{"formula": "amorphous InGaZnO4", "case": "O atom (bonded to 1 In, 1 Ga and 2 Zn; 3.08 Å from the defect) at interstitial H (charge -1; as H on metal; nearest metals Zn at 1.7 Å, Zn at 1.8 Å, Ga at 3.0 Å, Ga at 3.0 Å and Zn at 3.2 Å)", "xc": "HSE06 on r²SCAN geometries", "remark": "such values missed their lab check; a learned potential made the glass; usually not the lowest form at this charge; the sign means little, as η is near 1", "quadrupole coupling C_Q of ¹⁷O [MHz]": -2.95}